Calculated properties

Crystal & Case & Method & Remark & Result \\
\hline
clean monoclinic HfO$_2$($\bar{1}$11) slab & Cl atom (in Cl3Hf; bonded to Hf, and to Hf of the surface; one of 2 alike) of the adsorbed product of the step HfCl4 → HfCl3* + Cl*, at a coverage of 0.76/nm² & r2SCAN+rVV10 & the product may have lower forms & bond length d(Cl-Hf) 2.53 Å; Cl–Hf bond length to the surface 2.69 Å; Δz above the uppermost heavy atom of the adsorbate-free surface 1.6 Å \\
NH$_2$-terminated α-cristobalite SiO$_2$(101) (4.9 NH$_2$/nm²) & Cl atom (in Cl3Hf; bonded to Hf; one of 3 alike) of the adsorbed product of the step N-H* + HfCl4 → N-HfCl3* + HCl, at a coverage of 0.61/nm² & r2SCAN+rVV10 & one of several forms of this termination; the surface is metastable, as it has a lower form; the product may have lower forms & bond length d(Cl-Hf) 2.41 Å; Δz above the uppermost heavy atom of the adsorbate-free surface 2.4 Å \\
clean rutile SnO$_2$(110) & Cl atom (in Cl3Hf; bonded to Hf, and to Sn of the surface; one of 2 alike) of the adsorbed product of the step HfCl4 → HfCl3* + Cl*, at a coverage of 0.78/nm² & r2SCAN+rVV10 & the product may have lower forms & bond length d(Cl-Hf) 2.54 Å; Cl–Sn bond length to the surface 2.56 Å; Δz above the uppermost heavy atom of the adsorbate-free surface 1.1 Å \\